Calculated properties

formula	symmetry	functional	atomic volume [Å^3/atom]
Ni4HfLu	#216	r2SCAN meta-GGA	13.9